Calculations on BaGeSe3 in P21/c with r2SCAN+rVV10 yield an atomic volume of 29.6 Å³ per atom.